Crystal; Symmetry; System; Functional; Remark; Result
Cu self-adatom on fcc Cu(100); -; bulk-truncated surface, enlarged supercell with 175 sites; DFT-PBEsol; the same calculation in r2SCAN missed its lab check; saddle-point energy for migration relative to the initial site 0.63 eV
NiAl (nickel monoaluminide); #221; Co diffusion via vacancies, occupying the Ni lattice site, associated with a missing Ni atom; DFT-r2SCAN; "not checked against measurements; an upper bound; activation energies built on it missed their lab check"; "3D migration barrier 3.18 eV; maximum saddle-point energy of the dopant-moving jumps, with the lowest dopant–vacancy pair as zero 2.92 eV"